## cubic Y2O3 in Ia-3, Zr on Y's site next to interstitial O, charge -2, C1 symmetry
HSE06 at r2SCAN's lattice results
d(O–Zr) at the defect: 2.057 angstrom